Relaxed structures from a DFT study of SiH3CH3 adsorbed on Ni-terminated δ-Ni2Si(100) (axes b < a < c) precovered with 2.9 PF3 per nm²

They can include metastable forms and reference structures, such as a clean host or a free molecule. Learned potentials proposed many of the starting structures, and made any amorphous part.

A slab (CF9H6Ni48P3Si25), relaxed in rev-vdW-DF2 with the first 32 atoms held:
92
Lattice="10.2355 0 0 -0.551 10.2207 0 0 0 25" pbc="T T F"
Ni 0.311 1.679 6
Ni 7.85 4.234 6
Ni 5.154 6.789 6
Ni 2.457 9.344 6
Ni 4.737 0.949 6.646
Ni 2.041 3.504 6.646
Ni 9.58 6.059 6.646
Ni 6.883 8.614 6.646
Si 9.008 0.055 6.872
Si 6.311 2.61 6.872
Si 3.615 5.165 6.872
Si 0.918 7.72 6.872
Si 2.542 1.332 7.232
Si -0.155 3.887 7.232
Si 7.384 6.443 7.232
Si 4.687 8.998 7.232
Ni 8.507 2.226 7.459
Ni 5.81 4.782 7.459
Ni 3.114 7.337 7.459
Ni 0.417 9.892 7.459
Ni 6.777 0.401 8.104
Ni 4.081 2.956 8.104
Ni 1.384 5.511 8.104
Ni 8.923 8.067 8.104
Ni 0.762 2.154 8.508
Ni 8.3 4.709 8.508
Ni 5.604 7.264 8.508
Ni 2.907 9.819 8.508
Ni 9.268 0.329 9.154
Ni 6.571 2.884 9.154
Ni 3.874 5.439 9.154
Ni 1.178 7.994 9.154
Si 2.293 3.775 9.236
Si 5.003 1.224 9.328
Si 9.835 6.338 9.332
Si 7.146 8.888 9.332
Si 6.056 5.039 9.72
Si 8.716 2.459 9.804
Si 3.343 7.571 9.791
Si 0.646 10.129 9.793
Ni 2.795 1.597 9.888
Ni 0.062 4.132 9.888
Ni 7.618 6.692 9.929
Ni 4.921 9.239 9.921
Ni 7.169 0.821 10.576
Ni 1.773 5.953 10.553
Ni 9.336 8.485 10.571
Ni 4.597 3.459 10.656
Ni 2.509 9.395 11.041
Ni 0.321 1.687 11.072
Ni 7.791 4.27 11.056
Ni 5.209 6.739 11.077
Ni 2.004 3.483 11.408
Ni 4.694 0.97 11.554
Ni 9.556 6 11.559
Ni 6.863 8.594 11.555
Si 3.611 5.143 12.042
Si 2.484 1.303 12.178
Ni 8.447 2.202 12.241
Si 6.2 2.552 12.237
Si -0.198 3.841 12.19
Si 7.378 6.441 12.244
Ni 3.09 7.332 12.224
Si 0.853 7.585 12.203
Si 4.676 8.993 12.232
Ni 0.406 9.827 12.241
Si 8.393 10.21 12.207
Ni 5.83 4.769 12.658
Ni 1.443 5.329 12.921
Ni 6.729 0.38 12.969
Ni 3.832 2.992 12.973
Ni 8.921 8.042 12.976
H 1.308 5.403 14.432
H 3.658 2.749 14.468
Si 2.372 3.966 14.601
H 0.635 2.16 14.735
P 6.28 4.867 14.693
P 6.474 0.334 15.027
P 9.286 8.204 15.021
F 7.803 4.77 15.111
C 1.154 2.813 15.454
F 5.875 6.155 15.505
F 5.05 0.657 15.628
H 3.15 4.728 15.627
F 0.506 7.892 15.553
F 5.75 3.792 15.719
F 9.134 9.635 15.683
F 6.17 9.198 15.797
F 7.326 1.28 15.959
H 0.392 3.397 15.993
F 8.496 7.379 16.109
H 1.686 2.173 16.174

A slab (CF9H6Ni48P3Si25), relaxed in rev-vdW-DF2 with the first 32 atoms held:
92
Lattice="10.2355 0 0 -0.551 10.2207 0 0 0 25" pbc="T T F"
Ni 0.311 1.679 6
Ni 7.85 4.234 6
Ni 5.154 6.789 6
Ni 2.457 9.344 6
Ni 4.737 0.949 6.646
Ni 2.041 3.504 6.646
Ni 9.58 6.059 6.646
Ni 6.883 8.614 6.646
Si 9.008 0.055 6.872
Si 6.311 2.61 6.872
Si 3.615 5.165 6.872
Si 0.918 7.72 6.872
Si 2.542 1.332 7.232
Si -0.155 3.887 7.232
Si 7.384 6.443 7.232
Si 4.687 8.998 7.232
Ni 8.507 2.226 7.459
Ni 5.81 4.782 7.459
Ni 3.114 7.337 7.459
Ni 0.417 9.892 7.459
Ni 6.777 0.401 8.104
Ni 4.081 2.956 8.104
Ni 1.384 5.511 8.104
Ni 8.923 8.067 8.104
Ni 0.762 2.154 8.508
Ni 8.3 4.709 8.508
Ni 5.604 7.264 8.508
Ni 2.907 9.819 8.508
Ni 9.268 0.329 9.154
Ni 6.571 2.884 9.154
Ni 3.874 5.439 9.154
Ni 1.178 7.994 9.154
Si 4.995 1.225 9.322
Si 2.305 3.775 9.317
Si 9.841 6.338 9.319
Si 7.145 8.889 9.32
Si 6.068 5.055 9.719
Si 0.663 10.152 9.735
Si 8.724 2.463 9.798
Si 3.336 7.566 9.803
Ni 2.795 1.597 9.914
Ni 0.071 4.128 9.905
Ni 7.64 6.712 9.925
Ni 4.912 9.231 9.914
Ni 7.158 0.825 10.559
Ni 4.589 3.492 10.594
Ni 1.788 5.917 10.566
Ni 9.406 8.572 10.627
Ni 0.343 1.634 11.046
Ni 7.788 4.275 11.068
Ni 5.196 6.726 11.072
Ni 2.396 9.372 11.063
Ni 4.695 0.897 11.536
Ni 1.997 3.457 11.529
Ni 9.55 6.028 11.539
Ni 6.854 8.574 11.539
Si 8.383 10.204 12.124
Si 2.506 1.293 12.228
Ni 8.476 2.199 12.207
Si 6.235 2.54 12.156
Si -0.193 3.86 12.213
Si 3.553 5.085 12.162
Si 7.371 6.423 12.242
Ni 3.089 7.303 12.217
Si 0.855 7.646 12.153
Si 4.666 8.959 12.231
Ni 5.8 4.764 12.633
Ni 0.388 9.88 12.59
Ni 6.736 0.367 12.94
Ni 4.016 2.886 12.876
Ni 1.353 5.452 12.947
Ni 8.904 8.031 13.002
H 1.322 0.256 13.958
H 8.784 7.92 14.567
P 5.962 4.911 14.694
Si -0.34 9.237 14.699
P 6.463 0.356 14.994
P 1.341 5.01 14.971
H 9.576 0.008 15.396
F 1.454 3.488 15.396
F 7.363 4.676 15.379
F 5.574 6.264 15.406
H 1.755 8.065 15.383
F 4.986 0.542 15.539
F 5.116 3.935 15.614
F 6.291 9.305 15.85
F 7.155 1.45 15.901
F 0.093 5.385 15.866
F 2.473 5.566 15.929
C 0.952 8.607 15.902
H 1.402 9.473 16.412
H 0.509 7.947 16.662

A slab (CF9H6Ni48P3Si25), relaxed in rev-vdW-DF2 with the first 32 atoms held:
92
Lattice="10.2355 0 0 -0.551 10.2207 0 0 0 25" pbc="T T F"
Ni 0.311 1.679 6
Ni 7.85 4.234 6
Ni 5.154 6.789 6
Ni 2.457 9.344 6
Ni 4.737 0.949 6.646
Ni 2.041 3.504 6.646
Ni 9.58 6.059 6.646
Ni 6.883 8.614 6.646
Si 9.008 0.055 6.872
Si 6.311 2.61 6.872
Si 3.615 5.165 6.872
Si 0.918 7.72 6.872
Si 2.542 1.332 7.232
Si -0.155 3.887 7.232
Si 7.384 6.443 7.232
Si 4.687 8.998 7.232
Ni 8.507 2.226 7.459
Ni 5.81 4.782 7.459
Ni 3.114 7.337 7.459
Ni 0.417 9.892 7.459
Ni 6.777 0.401 8.104
Ni 4.081 2.956 8.104
Ni 1.384 5.511 8.104
Ni 8.923 8.067 8.104
Ni 0.762 2.154 8.508
Ni 8.3 4.709 8.508
Ni 5.604 7.264 8.508
Ni 2.907 9.819 8.508
Ni 9.268 0.329 9.154
Ni 6.571 2.884 9.154
Ni 3.874 5.439 9.154
Ni 1.178 7.994 9.154
Si 2.298 3.77 9.236
Si 5.002 1.219 9.332
Si 9.84 6.339 9.327
Si 7.142 8.892 9.332
Si 3.357 7.596 9.719
Si 8.731 2.468 9.793
Si 6.032 5.024 9.791
Si 0.638 10.113 9.804
Ni 2.775 1.562 9.887
Ni 0.096 4.154 9.888
Ni 7.612 6.689 9.921
Ni 4.924 9.245 9.929
Ni 7.173 0.836 10.57
Ni 4.501 3.369 10.553
Ni 9.321 8.481 10.576
Ni 1.859 6.054 10.657
Ni 7.898 4.288 11.041
Ni 0.319 1.689 11.071
Ni 5.1 6.842 11.078
Ni 2.496 9.287 11.056
Ni 2.022 3.466 11.408
Ni 4.679 0.922 11.559
Ni 9.603 6.017 11.554
Ni 6.864 8.593 11.555
Si 3.592 5.16 12.043
Si 2.498 1.287 12.189
Ni 8.442 2.212 12.241
Si 6.18 2.538 12.202
Si -0.182 3.828 12.177
Ni 5.806 4.758 12.225
Si 7.38 6.431 12.231
Si 0.866 7.606 12.236
Si 4.686 8.991 12.244
Ni 0.395 9.831 12.241
Si 8.394 10.207 12.207
Ni 3.099 7.356 12.659
Ni 3.897 3.005 12.921
Ni 6.752 0.397 12.975
Ni 1.432 5.264 12.974
Ni 8.905 8.017 12.968
H 3.977 2.878 14.433
H 1.198 5.077 14.469
Si 2.482 3.856 14.601
H 0.765 2.032 14.722
P 3.169 7.811 14.693
P 6.893 0.77 15.021
P 8.867 7.758 15.027
F 2.986 9.326 15.111
C 1.397 2.572 15.445
F 4.475 7.478 15.509
F 6.508 2.21 15.551
H 3.198 4.672 15.63
F 9.265 6.352 15.627
F 8.328 0.691 15.686
F 2.122 7.222 15.717
F 7.497 7.93 15.793
H 2.02 1.833 15.971
F 9.763 8.659 15.962
F 5.555 10.162 16.107
H 0.734 3.062 16.175

A slab (CF9H6Ni48P3Si25), relaxed in rev-vdW-DF2 with the first 32 atoms held:
92
Lattice="10.2355 0 0 -0.551 10.2207 0 0 0 25" pbc="T T F"
Ni 0.311 1.679 6
Ni 7.85 4.234 6
Ni 5.154 6.789 6
Ni 2.457 9.344 6
Ni 4.737 0.949 6.646
Ni 2.041 3.504 6.646
Ni 9.58 6.059 6.646
Ni 6.883 8.614 6.646
Si 9.008 0.055 6.872
Si 6.311 2.61 6.872
Si 3.615 5.165 6.872
Si 0.918 7.72 6.872
Si 2.542 1.332 7.232
Si -0.155 3.887 7.232
Si 7.384 6.443 7.232
Si 4.687 8.998 7.232
Ni 8.507 2.226 7.459
Ni 5.81 4.782 7.459
Ni 3.114 7.337 7.459
Ni 0.417 9.892 7.459
Ni 6.777 0.401 8.104
Ni 4.081 2.956 8.104
Ni 1.384 5.511 8.104
Ni 8.923 8.067 8.104
Ni 0.762 2.154 8.508
Ni 8.3 4.709 8.508
Ni 5.604 7.264 8.508
Ni 2.907 9.819 8.508
Ni 9.268 0.329 9.154
Ni 6.571 2.884 9.154
Ni 3.874 5.439 9.154
Ni 1.178 7.994 9.154
Si 2.298 3.769 9.23
Si 5.002 1.22 9.335
Si 9.841 6.339 9.328
Si 7.144 8.893 9.33
Si 3.357 7.598 9.719
Si 8.729 2.465 9.796
Si 6.032 5.022 9.791
Si 0.636 10.111 9.807
Ni 2.772 1.56 9.887
Ni 0.094 4.153 9.884
Ni 7.614 6.69 9.912
Ni 4.924 9.246 9.926
Ni 7.169 0.835 10.575
Ni 4.502 3.365 10.553
Ni 9.321 8.48 10.583
Ni 1.856 6.058 10.655
Ni 7.899 4.288 11.038
Ni 0.316 1.682 11.077
Ni 5.101 6.84 11.077
Ni 2.493 9.289 11.057
Ni 2.019 3.466 11.399
Ni 4.674 0.925 11.562
Ni 9.604 6.013 11.553
Ni 6.865 8.593 11.55
Si 3.594 5.167 12.029
Si 2.492 1.29 12.191
Ni 8.436 2.212 12.239
Si 6.17 2.53 12.237
Si -0.179 3.825 12.174
Ni 5.807 4.753 12.225
Si 7.376 6.426 12.213
Si 4.684 8.989 12.234
Si 8.394 10.204 12.232
Si 0.862 7.601 12.252
Ni 0.394 9.825 12.251
Ni 3.099 7.362 12.662
Ni 3.885 3.021 12.918
Ni 6.747 0.385 12.978
Ni 1.442 5.261 12.969
Ni 8.894 8.003 12.978
H 3.969 2.92 14.43
H 1.21 5.089 14.465
Si 2.477 3.869 14.613
H 0.768 2.038 14.739
P 3.207 7.798 14.699
P 6.791 0.677 15.036
P 8.775 7.636 15.02
F 3.219 9.319 15.147
C 1.397 2.584 15.459
F 4.453 7.297 15.521
F 8.068 1.391 15.64
H 3.188 4.687 15.645
F 9.598 6.445 15.647
F 7.377 7.245 15.637
F 5.698 1.582 15.731
F 2.079 7.339 15.704
H 2.026 1.852 15.988
F 9.18 8.757 16.057
F 6.176 9.692 16.051
H 0.733 3.074 16.188

A slab (CF9H6Ni48P3Si25), relaxed in rev-vdW-DF2 with the first 32 atoms held:
92
Lattice="10.2355 0 0 -0.551 10.2207 0 0 0 25" pbc="T T F"
Ni 0.311 1.679 6
Ni 7.85 4.234 6
Ni 5.154 6.789 6
Ni 2.457 9.344 6
Ni 4.737 0.949 6.646
Ni 2.041 3.504 6.646
Ni 9.58 6.059 6.646
Ni 6.883 8.614 6.646
Si 9.008 0.055 6.872
Si 6.311 2.61 6.872
Si 3.615 5.165 6.872
Si 0.918 7.72 6.872
Si 2.542 1.332 7.232
Si -0.155 3.887 7.232
Si 7.384 6.443 7.232
Si 4.687 8.998 7.232
Ni 8.507 2.226 7.459
Ni 5.81 4.782 7.459
Ni 3.114 7.337 7.459
Ni 0.417 9.892 7.459
Ni 6.777 0.401 8.104
Ni 4.081 2.956 8.104
Ni 1.384 5.511 8.104
Ni 8.923 8.067 8.104
Ni 0.762 2.154 8.508
Ni 8.3 4.709 8.508
Ni 5.604 7.264 8.508
Ni 2.907 9.819 8.508
Ni 9.268 0.329 9.154
Ni 6.571 2.884 9.154
Ni 3.874 5.439 9.154
Ni 1.178 7.994 9.154
Si 4.995 1.225 9.32
Si 2.296 3.774 9.307
Si 9.836 6.328 9.299
Si 7.145 8.889 9.323
Si 8.723 2.454 9.799
Si 6.034 5.013 9.793
Si 3.345 7.581 9.778
Si 0.635 10.128 9.795
Ni 2.771 1.576 9.912
Ni 0.076 4.13 9.903
Ni 7.616 6.686 9.908
Ni 4.925 9.248 9.909
Ni 1.807 5.955 10.529
Ni 7.179 0.822 10.578
Ni 4.482 3.393 10.573
Ni 9.334 8.494 10.572
Ni 5.194 6.83 11.049
Ni 0.338 1.716 11.052
Ni 7.887 4.262 11.052
Ni 2.494 9.387 11.052
Ni 4.71 0.948 11.541
Ni 2.012 3.481 11.527
Ni 9.56 6.029 11.514
Ni 6.884 8.591 11.546
Si 3.555 5.106 12.14
Si 0.866 7.663 12.125
Si 2.529 1.33 12.241
Ni 8.472 2.189 12.245
Si 6.236 2.541 12.231
Si -0.18 3.865 12.225
Ni 5.799 4.765 12.241
Si 7.383 6.427 12.229
Ni 3.096 7.316 12.237
Si 4.678 8.985 12.204
Ni 0.398 9.88 12.245
Si 8.39 10.194 12.26
Ni 1.347 5.478 12.858
Ni 6.728 0.358 12.965
Ni 4.034 2.958 12.971
Ni 8.929 8.005 12.964
H 0.741 2.196 14.865
P 6.465 0.236 15.016
P 3.831 3.34 15.004
P 9.265 7.638 14.983
H 8.557 3.992 15.247
H 9.639 1.115 15.298
F 0.211 6.632 15.324
F 2.62 4.267 15.444
F 4.567 9.858 15.581
C 0.078 1.89 15.689
F 4.97 4.111 15.773
F 6.499 1.553 15.889
F 8.158 6.972 15.887
F 6.908 9.6 15.899
F 9.704 8.79 15.967
F 3.591 2.182 16.05
Si 9.353 3.363 16.352
H 0.697 1.432 16.474
H 0.05 4.387 16.904
H 8.412 2.945 17.431

A slab (CF9H6Ni48P3Si25), relaxed in rev-vdW-DF2 with the first 32 atoms held:
92
Lattice="10.2355 0 0 -0.551 10.2207 0 0 0 27.5" pbc="T T F"
Ni 0.311 1.679 6
Ni 7.85 4.234 6
Ni 5.154 6.789 6
Ni 2.457 9.344 6
Ni 4.737 0.949 6.646
Ni 2.041 3.504 6.646
Ni 9.58 6.059 6.646
Ni 6.883 8.614 6.646
Si 9.008 0.055 6.872
Si 6.311 2.61 6.872
Si 3.615 5.165 6.872
Si 0.918 7.72 6.872
Si 2.542 1.332 7.232
Si -0.155 3.887 7.232
Si 7.384 6.443 7.232
Si 4.687 8.998 7.232
Ni 8.507 2.226 7.459
Ni 5.81 4.782 7.459
Ni 3.114 7.337 7.459
Ni 0.417 9.892 7.459
Ni 6.777 0.401 8.104
Ni 4.081 2.956 8.104
Ni 1.384 5.511 8.104
Ni 8.923 8.067 8.104
Ni 0.762 2.154 8.508
Ni 8.3 4.709 8.508
Ni 5.604 7.264 8.508
Ni 2.907 9.819 8.508
Ni 9.268 0.329 9.154
Ni 6.571 2.884 9.154
Ni 3.874 5.439 9.154
Ni 1.178 7.994 9.154
Si 4.994 1.217 9.299
Si 2.3 3.778 9.322
Si 9.841 6.333 9.322
Si 7.138 8.886 9.304
Si 8.737 2.467 9.782
Si 6.032 5.016 9.793
Si 3.331 7.567 9.796
Si 0.637 10.123 9.796
Ni 2.773 1.577 9.907
Ni 0.079 4.133 9.921
Ni 7.618 6.688 9.906
Ni 4.918 9.24 9.902
Ni 7.194 0.848 10.538
Ni 4.495 3.38 10.569
Ni 1.787 5.936 10.575
Ni 9.32 8.505 10.577
Ni 0.349 1.718 11.055
Ni 7.889 4.271 11.054
Ni 5.183 6.825 11.051
Ni 2.489 9.375 11.052
Ni 4.716 0.918 11.513
Ni 2.034 3.483 11.545
Ni 9.563 6.048 11.543
Ni 6.855 8.595 11.519
Si 2.531 1.317 12.225
Ni 8.49 2.203 12.244
Si 6.257 2.545 12.151
Si -0.159 3.88 12.237
Ni 5.791 4.764 12.245
Si 3.553 5.088 12.218
Si 7.37 6.429 12.217
Ni 3.084 7.306 12.241
Si 0.842 7.652 12.228
Si 4.663 8.972 12.223
Ni 0.398 9.87 12.248
Si 8.393 10.21 12.191
Ni 6.736 0.362 12.864
Ni 4.075 2.9 12.95
Ni 1.36 5.483 12.973
Ni 8.863 8.043 12.962
P 4.351 2.519 14.968
P 1.436 5.539 15.049
P 8.463 8.161 14.995
F 5.142 1.19 15.326
F 7.05 8.739 15.416
F 2.804 5.223 15.776
F 1.136 6.905 15.788
F 3.115 2.293 15.924
F 5.176 3.501 15.882
F 0.507 4.606 15.915
F 8.428 6.854 15.88
F 9.348 9.058 15.94
H 1.939 10.095 17.161
H -0.046 1.516 17.42
C 1.465 10.013 18.15
H 0.86 9.095 18.158
Si 0.953 1.298 18.511
H 1.792 2.528 18.623
H 2.259 9.905 18.902
H 0.212 1.12 19.795

A slab (CF9H6Ni48P3Si25), relaxed in rev-vdW-DF2 with the first 32 atoms held:
92
Lattice="10.2355 0 0 -0.551 10.2207 0 0 0 27.5" pbc="T T F"
Ni 0.311 1.679 6
Ni 7.85 4.234 6
Ni 5.154 6.789 6
Ni 2.457 9.344 6
Ni 4.737 0.949 6.646
Ni 2.041 3.504 6.646
Ni 9.58 6.059 6.646
Ni 6.883 8.614 6.646
Si 9.008 0.055 6.872
Si 6.311 2.61 6.872
Si 3.615 5.165 6.872
Si 0.918 7.72 6.872
Si 2.542 1.332 7.232
Si -0.155 3.887 7.232
Si 7.384 6.443 7.232
Si 4.687 8.998 7.232
Ni 8.507 2.226 7.459
Ni 5.81 4.782 7.459
Ni 3.114 7.337 7.459
Ni 0.417 9.892 7.459
Ni 6.777 0.401 8.104
Ni 4.081 2.956 8.104
Ni 1.384 5.511 8.104
Ni 8.923 8.067 8.104
Ni 0.762 2.154 8.508
Ni 8.3 4.709 8.508
Ni 5.604 7.264 8.508
Ni 2.907 9.819 8.508
Ni 9.268 0.329 9.154
Ni 6.571 2.884 9.154
Ni 3.874 5.439 9.154
Ni 1.178 7.994 9.154
Si 4.998 1.222 9.32
Si 2.296 3.777 9.302
Si 9.837 6.328 9.302
Si 7.141 8.888 9.319
Si 8.725 2.457 9.795
Si 6.03 5.013 9.796
Si 3.343 7.578 9.783
Si 0.638 10.126 9.794
Ni 2.776 1.578 9.904
Ni 0.075 4.13 9.904
Ni 7.615 6.687 9.907
Ni 4.921 9.243 9.921
Ni 1.806 5.955 10.531
Ni 7.18 0.826 10.572
Ni 4.477 3.394 10.577
Ni 9.339 8.487 10.571
Ni 0.342 1.716 11.051
Ni 7.883 4.267 11.051
Ni 5.191 6.828 11.056
Ni 2.497 9.384 11.054
Ni 4.723 0.937 11.543
Ni 2.014 3.486 11.518
Ni 9.559 6.03 11.517
Ni 6.874 8.595 11.542
Si 2.527 1.318 12.214
Ni 8.477 2.197 12.236
Si 6.234 2.542 12.224
Si -0.179 3.863 12.225
Ni 5.79 4.758 12.246
Si 3.55 5.101 12.196
Si 7.371 6.427 12.224
Ni 3.092 7.314 12.239
Si 0.859 7.653 12.172
Si 4.684 8.991 12.242
Ni 0.398 9.873 12.242
Si 8.396 10.198 12.206
Ni 1.343 5.472 12.862
Ni 6.759 0.376 12.973
Ni 4.02 2.933 12.963
Ni 8.909 8.01 12.955
P 6.893 0.489 15.045
P 3.604 3.019 14.996
P 9.144 7.682 14.991
F 2.168 3.542 15.409
F 9.839 6.327 15.428
F 8.307 0.294 15.726
F 6.521 1.849 15.761
F -0.192 8.661 15.84
F 3.6 1.7 15.864
F 4.444 3.934 15.964
F 7.901 7.602 15.957
F 5.514 9.739 15.97
H 1.692 0.068 17.66
H -0.165 7.666 18.655
C 1.214 10.083 18.737
H 2.181 9.596 18.926
H 8.716 9.639 18.99
H 1.763 0.825 19.267
Si -0.208 9.004 19.317
H -0.143 8.791 20.793

A slab (F9Ni48P3Si24), relaxed in rev-vdW-DF2 with the first 32 atoms held:
84
Lattice="10.2355 0 0 -0.551 10.2207 0 0 0 25" pbc="T T F"
Ni 0.311 1.679 6
Ni 7.85 4.234 6
Ni 5.154 6.789 6
Ni 2.457 9.344 6
Ni 4.737 0.949 6.646
Ni 2.041 3.504 6.646
Ni 9.58 6.059 6.646
Ni 6.883 8.614 6.646
Si 9.008 0.055 6.872
Si 6.311 2.61 6.872
Si 3.615 5.165 6.872
Si 0.918 7.72 6.872
Si 2.542 1.332 7.232
Si -0.155 3.887 7.232
Si 7.384 6.443 7.232
Si 4.687 8.998 7.232
Ni 8.507 2.226 7.459
Ni 5.81 4.782 7.459
Ni 3.114 7.337 7.459
Ni 0.417 9.892 7.459
Ni 6.777 0.401 8.104
Ni 4.081 2.956 8.104
Ni 1.384 5.511 8.104
Ni 8.923 8.067 8.104
Ni 0.762 2.154 8.508
Ni 8.3 4.709 8.508
Ni 5.604 7.264 8.508
Ni 2.907 9.819 8.508
Ni 9.268 0.329 9.154
Ni 6.571 2.884 9.154
Ni 3.874 5.439 9.154
Ni 1.178 7.994 9.154
Si 4.997 1.224 9.319
Si 2.302 3.778 9.319
Si 9.837 6.336 9.331
Si 7.145 8.886 9.331
Si 6.059 5.044 9.721
Si 8.724 2.46 9.801
Si 3.336 7.566 9.8
Si 0.65 10.138 9.784
Ni 2.793 1.597 9.914
Ni 0.071 4.128 9.913
Ni 7.622 6.694 9.926
Ni 4.916 9.236 9.913
Ni 9.34 8.507 10.53
Ni 7.19 0.81 10.574
Ni 4.582 3.485 10.601
Ni 1.77 5.946 10.573
Ni 0.353 1.711 11.048
Ni 2.487 9.388 11.048
Ni 7.782 4.265 11.066
Ni 5.188 6.723 11.066
Ni 4.717 0.927 11.537
Ni 2.02 3.483 11.537
Ni 9.546 6.006 11.553
Ni 6.832 8.577 11.552
Si 2.515 1.304 12.231
Ni 8.49 2.199 12.219
Si 6.247 2.55 12.165
Si -0.172 3.863 12.236
Si 3.558 5.098 12.164
Si 7.353 6.41 12.235
Ni 3.087 7.318 12.218
Si 0.842 7.631 12.236
Si 4.664 8.979 12.235
Ni 0.376 9.849 12.229
Si 8.372 10.194 12.236
Ni 5.79 4.761 12.636
Ni 4.017 2.889 12.894
Ni 8.874 8.014 12.863
Ni 6.73 0.381 12.962
Ni 1.367 5.463 12.962
P 5.955 4.94 14.695
P 6.674 0.338 15.033
P 1.335 5.405 15.033
F 7.346 4.67 15.385
F 5.613 6.319 15.379
F 5.07 4.015 15.631
F 5.279 0.338 15.771
F 1.447 4.013 15.77
F 0.07 5.962 15.796
F 6.778 9.338 15.791
F 7.355 1.502 15.856
F 2.445 6.173 15.851
